wurtsalt ZnZrN2 (P3m1), +1.5% biaxial strain in the (0001) plane by SCAN → cell volume per atom 13 Å^3/atom